Calculated properties

HSE run on palladium(II) iodate (space group #61), Nd substitutional on Pd (remark: further charges may be stable; 4f levels left out) finished: trap level E_t − E_v (+/0) = 2.04 eV, trap depth E_c − E_t (+/0) = 0.81 eV